When FeCl2F6 (R-3) (on the lattice of OsCl2F6) is calculated with OFR2, the net magnetization is 0.2 μB/atom.